Calculated properties

At the PBEsol level, a (11-20)-oriented surface of Al2BPAs2 (P3m1) (5.6 Å thick) shows a γ_surf of 0.43 J m-2.
At the SCAN+rVV10 level, the (11-20) surface of Ti3TaC2N2 (R-3m) (7.6 Å film) (remark: doubtful: it includes the strain energy of another functional's geometry) shows a γ_surf of 3.53 J m-2.
According to r²SCAN, a (11-20)-oriented surface of Ga4AlP3As2 (R3m) (5.9 Å thick) has a γ_surf of 0.90 J m-2.
According to r²SCAN, the (101) surface of Ti2Co (I4/mmm) (11.3 Å film) (remark: doubtful: it includes the strain energy of another functional's geometry) has a γ_surf of 2.51 J m-2.
According to r²SCAN, a (11-20)-oriented surface of CdHgSSe (P3m1) (4.2 Å thick) has a γ_surf of 0.23 J m-2.
At the r²SCAN level, a (100)-oriented surface of In3BiTe4 (I4/mmm) (15.6 Å thick) shows a γ_surf of 0.25 J m-2.
According to r²SCAN+rVV10, a (100)-oriented surface of Fe2PtNi (I4/mmm) (5.5 Å thick) (remark: doubtful: it includes the strain energy of another functional's geometry) has a γ_surf of 2.75 J m-2.
According to TM, a (100)-oriented surface of TiPt5 (Cmmm) (3.9 Å thick) (remark: doubtful: it includes the strain energy of another functional's geometry) has a γ_surf of 2.62 J m-2.
At the PBEsol level, a (010)-oriented surface of BeGeN2 (Pna21) (11.8 Å thick) shows a γ_surf of 2.09 J m-2.
According to SevenNet-0 (machine-learned potential), a (110)-oriented surface of Ti4MnCo5 (P4/mmm) (6.2 Å thick) has a γ_surf of 1.53 J m-2.
According to HISS, a (100)-oriented surface of PdCrO4 (I41md) (9.5 Å thick) (remark: doubtful: it includes the strain energy of another functional's geometry) has a γ_surf of 1.14 J m-2.
At the HSEsol level, a (010)-oriented surface of GaAl4P4As (Cm) (5.8 Å thick) (remark: doubtful: it includes the strain energy of another functional's geometry) shows a γ_surf of 1.06 J m-2.
At the r²SCAN+rVV10 level, a (100)-oriented surface of Y4InSe3 (I4/mmm) (5.8 Å thick) shows a γ_surf of 0.78 J m-2.
At the PBEsol level, a (110)-oriented surface of NbV4Fe5 (P4/mmm) (7.9 Å thick) shows a γ_surf of 2.78 J m-2.
At the HSE06 level, the (10-10) surface of La2Cu3Si (P63/mmc) (4.8 Å film) (remark: doubtful: it includes the strain energy of another functional's geometry) shows a γ_surf of 0.98 J m-2.
At the HSE06 level, a (001)-oriented surface of FeCo4Ni7 (P-1) (6.0 Å thick) (remark: doubtful: it includes the strain energy of another functional's geometry) shows a γ_surf of 1.69 J m-2.
According to HSE06, a (001)-oriented surface of BiF3 (Cmcm) (10.9 Å thick) has a γ_surf of 0.27 J m-2.
According to r²SCAN+rVV10, a (101)-oriented surface of Ti4FeRh (P4/mmm) (5.7 Å thick) (remark: doubtful: it includes the strain energy of another functional's geometry) has a γ_surf of 2.69 J m-2.
According to r²SCAN+rVV10, a (100)-oriented surface of RbKMgH4 (I4mm) (6.1 Å thick) has a γ_surf of 0.45 J m-2.
According to PBEsol, a (010)-oriented surface of Pd3In2As (Cmc21) (10.2 Å thick) has a γ_surf of 1.00 J m-2.
At the LDA level, a (10-10)-oriented surface of ScIn2N3 (P-3m1) (11.3 Å thick) (remark: doubtful: it includes the strain energy of another functional's geometry) shows a γ_surf of 2.70 J m-2.
According to r²SCAN, the (10-10) surface of La3In2Ga (P-3m1) (14.1 Å film) has a γ_surf of 0.91 J m-2.
According to SevenNet-0 (machine-learned potential), a (001)-oriented surface of CaAlF6 (Fm-3m) (8.1 Å thick) has a γ_surf of 0.18 J m-2.
At the r²SCAN level, a (100)-oriented surface of PdCuAsO (P4/nmm) (5.8 Å thick) shows a γ_surf of 0.78 J m-2.